r2SCAN meta-GGA gives Co2MnSn [Fm-3m] a bulk modulus of 173 GPa.